DD-r2SCAN predicts that the C(i) defect in monoclinic hafnium dioxide (net spin moment: 0 μB for charge +4, 1 μB for charge +3, metastable defect configuration for charge +3) (remark: one charge is never the lowest (negative U)) has a mass-weighted displacement ΔQ between the charge states (+4/+3) of 3.25 amu^½ Å and a largest displacement of an atom between the charge states (+4/+3) of 0.17 Å.